DFT results

compound; symmetry; system; functional; remark; result
GaSb; -; substitutional Te impurity at the Ga site (Te_{Ga}), site fraction 1/16; HSE; doubtful; substitution energy 3.1 eV
LuGaB2O6; R-3; -; r2SCAN0; -; "calculated width of the largest electronic gap close to E_F 8.059 eV; calculated energy gap between occupied and unoccupied states 8.059 eV"
Cr3Fe3GeAs2; P31m; substitutional Au impurity at the Fe site (Au_{Fe}), site fraction 1/9; GGA-PBEsol; doubtful; "near-Fermi-level density of states (DOS, window half-width ≈ 0.4 eV) 1.006 states/eV per atom; spin polarization around the Fermi energy 27.34 %; total spin magnetic moment of the cell 18.77 μB; maximum local spin moment 2.383 μB"
TiWCo3Al3; P-4m2; -; HSE; -; "near-Fermi-level density of states (DOS, window half-width ≈ 0.4 eV) 0.259 states/eV per atom; spin polarization around the Fermi energy -17.45 %; maximum local spin moment 2.068 μB"
CuAlSeTe; Cc; -; r²SCAN; -; calculated bandgap 1.5 eV
HgMoNi2; P4/mmm; -; DFT-LDA; -; near-Fermi-level density of states (DOS, window half-width ≈ 0.4 eV) 0.721 states/eV per atom
KNa2P; Pmmn; (010) surface, 12.8 Å film; r²SCAN; -; ionization potential 2.7 eV
Ti3Al; Pm-3n; substitutional Cd impurity at the Al site (Cd_{Al}), site fraction 1/8; r²SCAN; -; "unit-cell parameter a 5.121 Å; average nearest-neighbor distance at the 12-coordinate dopant site 2.896 Å; atomic volume change ΔΩ/Ω_0 0.634 %"